DFT-r2SCAN gives NiAl24B7N32 (P1) (remark: the magnetic order is undecided) a largest atom-resolved magnetic moment of 1.60 μ_B, a saturation magnetization of 0.06 T and an energy gain of the FM state over the most stable alternative spin configuration of 0.0 meV per magnetic atom. DFT-r2SCAN predicts that the calcium gallium iridium oxide Ca7GaIr16O48 (Cm, No. 8) has a largest atom-resolved magnetic moment of 0.73 μ_B, a saturation magnetization of 0.01 T and an energy gain of the FM state over the most stable alternative spin configuration of -41 meV per magnetic atom.